Simulation summary

Calculations on rhombohedral Gd₂Co₃Zn₁₄ (R3̄m) with DFT (r2SCAN) yield an absolute value of the nuclear quadrupole coupling constant of cobalt of 36.0 MHz and a highest pure quadrupole resonance frequency of cobalt of 7.54 MHz.
With DFT (r2SCAN), we obtain for tetragonal La₂Rh₅Zn₂In (P4/mbm) an absolute value of the nuclear quadrupole coupling constant of zinc of 18.7 MHz, a highest pure quadrupole resonance frequency of zinc of 5.40 MHz, a zz component of the In electric-field-gradient tensor in its principal axis system of -1.12 ×10²¹ V/m², an In-site field-gradient asymmetry parameter of 0.00, an absolute value of the nuclear quadrupole coupling constant of indium of 20.9 MHz and a highest pure quadrupole resonance frequency of indium of 3.48 MHz.
With r²SCAN+rVV10, we obtain for orthorhombic BiCuPdTe₃ (P2₁2₁2₁) an absolute value of the nuclear quadrupole coupling constant of copper of 12.5 MHz and a highest pure quadrupole resonance frequency of copper of 6.29 MHz.
With r²SCAN+rVV10, we obtain for tetragonal La₄Bi₂Te (I4̄2d) an absolute value of the nuclear quadrupole coupling constant of bismuth of 119 MHz, a highest pure quadrupole resonance frequency of bismuth of 19.9 MHz, a zz component of the Te electric-field-gradient tensor in its principal axis system of 9.07 ×10²¹ V/m² and a Te-site field-gradient asymmetry parameter of 0.00.
With DFT (r2SCAN), we obtain for orthorhombic TiNi₂Au (Pmmn) an absolute value of the nuclear quadrupole coupling constant of nickel of 5.32 MHz and a highest pure quadrupole resonance frequency of nickel of 2.67 MHz.
With r²SCAN+rVV10, we obtain for tetragonal Rb₂AsI₅ (I4mm) an absolute value of the nuclear quadrupole coupling constant of arsenic of 39.4 MHz and a highest pure quadrupole resonance frequency of arsenic of 19.7 MHz.
With r²SCAN+rVV10, we obtain for CsCrP2Se4S3 (C2) an absolute value of the nuclear quadrupole coupling constant of chromium of 0.795 MHz, a highest pure quadrupole resonance frequency of chromium of 0.450 MHz, a zz component of the P electric-field-gradient tensor in its principal axis system of 3.19 ×10²¹ V/m² and a P-site field-gradient asymmetry parameter of 0.22.
Calculations on La2MgPd (P4/mmm) with DFT (r2SCAN) yield an absolute value of the nuclear quadrupole coupling constant of magnesium of 1.88 MHz, a highest pure quadrupole resonance frequency of magnesium of 0.563 MHz, a zz component of the Pd electric-field-gradient tensor in its principal axis system of -3.18 ×10²¹ V/m², a Pd-site field-gradient asymmetry parameter of 0.00, an absolute value of the nuclear quadrupole coupling constant of palladium of 50.7 MHz and a highest pure quadrupole resonance frequency of palladium of 15.2 MHz.
Calculations on C2H6ClNO4S2 (P21/c) with r²SCAN+rVV10 yield an absolute value of the nuclear quadrupole coupling constant of chlorine of 109 MHz and a highest pure quadrupole resonance frequency of chlorine of 54.4 MHz.
Calculations on rhombohedral La₂Mg₂Ni₁₅ (R3̄m) with DFT (r2SCAN) yield an absolute value of the nuclear quadrupole coupling constant of magnesium of 10.6 MHz and a highest pure quadrupole resonance frequency of magnesium of 3.18 MHz.
Calculations on trigonal CsV₂SbO₈ (P3̄) with DFT (r2SCAN) yield an absolute value of the nuclear quadrupole coupling constant of vanadium of 2.55 MHz, a highest pure quadrupole resonance frequency of vanadium of 0.546 MHz, a zz component of the Sb electric-field-gradient tensor in its principal axis system of -0.44 ×10²¹ V/m², a Sb-site field-gradient asymmetry parameter of 0.00, an absolute value of the nuclear quadrupole coupling constant of antimony of 5.78 MHz and a highest pure quadrupole resonance frequency of antimony of 1.74 MHz.
Calculations on tetragonal Rb₄IrSbCl₁₂ (P4/mmm) with r²SCAN+rVV10 yield an absolute value of the nuclear quadrupole coupling constant of antimony of 12.0 MHz and a highest pure quadrupole resonance frequency of antimony of 3.61 MHz.
Calculations on BaMnF4 (I4/mcm) with r²SCAN+U yield an absolute value of the nuclear quadrupole coupling constant of manganese of 109 MHz, a highest pure quadrupole resonance frequency of manganese of 32.4 MHz, a zz component of the F electric-field-gradient tensor in its principal axis system of 3.80 ×10²¹ V/m² and a F-site field-gradient asymmetry parameter of 0.04.
Calculations on hexagonal HfTiCAs (P6₃mc) with DFT (r2SCAN) yield an absolute value of the nuclear quadrupole coupling constant of arsenic of 37.6 MHz and a highest pure quadrupole resonance frequency of arsenic of 18.8 MHz.
With DFT (r2SCAN), we obtain for tetragonal Sr₂CoGaN (P4/mmm) an absolute value of the nuclear quadrupole coupling constant of cobalt of 33.0 MHz, a highest pure quadrupole resonance frequency of cobalt of 7.07 MHz, a zz component of the Ga electric-field-gradient tensor in its principal axis system of 2.67 ×10²¹ V/m², a Ga-site field-gradient asymmetry parameter of 0.00, an absolute value of the nuclear quadrupole coupling constant of gallium of 11.0 MHz and a highest pure quadrupole resonance frequency of gallium of 5.52 MHz.
Calculations on monoclinic Ba₈ZnGe₂ (C2/m) with DFT (r2SCAN) yield an absolute value of the nuclear quadrupole coupling constant of germanium of 9.08 MHz and a highest pure quadrupole resonance frequency of germanium of 1.44 MHz.